DFT results

According to transition-state theory on rev-vdW-DF2//r2SCAN+rVV10, the reaction [C5H12O2Si]H* + RuO4 → [C5H12O2Si]ORuO2(OH)* at a full inhibitor layer of trimethoxy(propyl)silane (bound by Si(nPr)(OMe)3 + H* → SiC5H13O2* + CH4O; 2.8 per nm²), less one molecule per cell, on a-SiO₂ (4.1 OH/nm²) (1.45 nm² supercell, gas pressure 10 Pa) (remark: not checked against measurements; one patch of a glass that a learned potential made; the slab has a lower form; with estimated vibrations) has a log10 of the site-normalized net reaction rate in s⁻¹ at 150 °C, with competing channels neglected of -3.9, a log10 of the site-normalized net reaction rate in s⁻¹ at 250 °C, with competing channels neglected of -3.2 and a log10 of the site-normalized net reaction rate in s⁻¹ at 350 °C, with competing channels neglected of -2.7.